Simulation summary

cubic Os2Si [Fm-3m, #225] by r2SCAN meta-GGA => density 15.26 g/cm^3, decomposition energy (negative if stable) 467 meV atom⁻¹, cohesive energy E_c 6.75 eV/atom, DOS(E_F) 1.08 per eV per atom
cubic Y3MnN [Pm-3m, #221] by r2SCAN meta-GGA => density 4.96 g/cm^3, cohesive energy E_c 4.81 eV/atom, DOS(E_F) 0.698 per eV per atom
monoclinic CsTi2Cl7 [P2/c, #13] by r²SCAN+U+rVV10 => J_s 0.00 T, energy gain of the FM state over the most stable alternative spin configuration -1 meV per magnetic atom
tetragonal NaTlRe2O8 [I-4, #82] by DD-r²SCANH with spin-orbit coupling => energy by which the lowest direct gap exceeds the band gap with the DD-r2SCANH functional 0.26 eV
La2MgMnO6 [Fm-3m] by r²SCAN+U => largest local moment 2.52 Bohr magnetons, J_s 0.00 T, energy gain of the FM state over the most stable alternative spin configuration -9 meV per magnetic atom
cubic KMnCrF6 [F-43m, #216] by DFT (PBE) => total magnetic moment per atom 0.0 Bohr magnetons per atom
rhombohedral ThUP2 [R-3m, #166] by DFT (PBE) => total magnetic moment per atom 0.0 Bohr magnetons per atom
Hf3Ir2Si3 [Cmcm] by DFT (PBE) => density 12.67 g/cm^3, decomposition energy (negative if stable) 43 meV atom⁻¹, cohesive energy E_c 6.92 eV/atom, DOS(E_F) 0.57 per eV per atom